Calculated properties

Compound & Symmetry & Method & Theoretical density [g/cm³] & Signed distance to the hull of all other phases (positive above) [meV/atom] & Cohesive energy of the solid [eV per atom] \\
\hline
BaCdZnP2 & P3m1 & r²SCAN & 5.20 & 57 & 3.01 \\